At the r²SCAN level, Mg₂Y₃Sc [P4/mmm] (+3% uniaxial strain along [100]) shows a DOS within ~0.2 eV of EF of 1.468 states/eV per atom, a strain energy of 2.920 meV atom⁻¹ and an applied uniaxial stress (σ > 0 for tension) of 0.887 GPa.
According to r²SCAN, Zr₃N₂ [R3̄m] has a DOS within ~0.2 eV of EF of 0.427 states/eV per atom.
According to AM05, Pt₃Ni₂Au [P4/mmm] (at 10 GPa) has a DOS within ~0.2 eV of EF of 1.294 states/eV per atom, a spin polarization around the Fermi energy of -29.21 % and a largest local magnetic moment (spin contribution) of 0.623 Bohr magnetons.
According to HSE, GeSe [I4/mmm] (at 2 GPa) has a DOS within ~0.2 eV of EF of 0.116 states/eV per atom.
At the TM level, CrB₃ [R3̄m] (remark: doubtful: the average over energy may be far from the value at the Fermi level itself, and can even change the other way) shows a DOS within ~0.2 eV of EF of 0.163 states/eV per atom.
At the PBEsol+D3(BJ) level, GaGeAs [R-3m] (on the lattice of GaGeSb) shows a DOS within ~0.2 eV of EF of 0.049 states/eV per atom.
According to LDA, barium hexafluoroiridate(IV) (BaIrF₆) [R3̄m] (-0.75% biaxial strain in the (11-20) plane) has a DOS within ~0.2 eV of EF of 0.951 states/eV per atom, a spin polarization around the Fermi energy of -92.14 % and a largest local magnetic moment (spin contribution) of 0.677 Bohr magnetons.
According to LDA, ScTiN₂ [R3̄m] has a DOS within ~0.2 eV of EF of 0.327 states/eV per atom and an average vF of 5.762 10⁵ m/s.
At the HSE level, MnRuAuAl [F4̄3m] shows a DOS within ~0.2 eV of EF of 0.228 states/eV per atom, a spin polarization around the Fermi energy of 79.74 % and a largest local magnetic moment (spin contribution) of 4.229 Bohr magnetons.
At the HSE level, NbAl [P2₁3] shows a DOS within ~0.2 eV of EF of 0.649 states/eV per atom.
According to HSE, SrCuIn₂Ge [I4mm] (on the lattice of SrAuIn2Ge) has a DOS within ~0.2 eV of EF of 0.188 states/eV per atom.
At the GGA-PBEsol level, Ta₂Se₅ [Cmmm] shows a DOS within ~0.2 eV of EF of 0.580 states/eV per atom.
At the r2SCAN+rVV10 level, Si3C [R3m] (at 5 GPa) shows a DOS within ~0.2 eV of EF of 0.174 states/eV per atom and an average vF of 7.443 10⁵ m/s.
At the HISS+SOC level, Mg₃Cu₂ZnSi₂ [P3m1] shows a DOS within ~0.2 eV of EF of 0.247 states/eV per atom.
According to rev-vdW-DF2, LaOsSi₃ [I4mm] (-2% biaxial strain in the (001) plane) has a DOS within ~0.2 eV of EF of 0.381 states/eV per atom, a strain energy of 9.788 meV atom⁻¹ and a mean in-plane normal stress in the tension-positive convention of -4.447 GPa.
According to GGA-PBEsol, TiPt₄Al [Cmmm] (+3% biaxial strain in the (001) plane, other dimensions held) has a DOS within ~0.2 eV of EF of 0.449 states/eV per atom, a strain energy of 36.26 meV atom⁻¹ and a mean in-plane normal stress in the tension-positive convention of 11.98 GPa.
According to r²SCAN, Zr₃RhGa₅ [P6̄2m] has a DOS within ~0.2 eV of EF of 0.354 states/eV per atom.
According to OFR2, ZrTiAu [Imma] has a DOS within ~0.2 eV of EF of 1.317 states/eV per atom.
At the GGA-PBEsol level, LaLuZrGa₂ [I4̄m2] (at 2 GPa) shows a DOS within ~0.2 eV of EF of 1.006 states/eV per atom.
According to LDA+U, CaCrF₆ [R3̄] has a DOS within ~0.2 eV of EF of 0.886 states/eV per atom, a spin polarization around the Fermi energy of 100 % and a largest local magnetic moment (spin contribution) of 2.104 Bohr magnetons.
According to LAK, Mn₂CoZn [P4mm] (at 10 GPa) has a DOS within ~0.2 eV of EF of 0.791 states/eV per atom, an average vF of 2.204 10⁵ m/s, a spin polarization around the Fermi energy of -22.99 % and a largest local magnetic moment (spin contribution) of 3.415 Bohr magnetons.
At the vdW-DF-cx level, NbTiN [P31m] shows a DOS within ~0.2 eV of EF of 0.464 states/eV per atom.
According to rMS-RPBEl, Ag₂Cu [I4/mcm] has a DOS within ~0.2 eV of EF of 0.312 states/eV per atom.
According to LDA, MgY2Ag [P4/mmm] has a DOS within ~0.2 eV of EF of 0.930 states/eV per atom and an average vF of 2.568 10⁵ m/s.